{"formula": "thorium germanate (ThGeO4)", "sg": "I41/amd, #141", "xc": "r2SCAN+D3(BJ)", "total (electronic + ionic) dielectric constant": 13.4}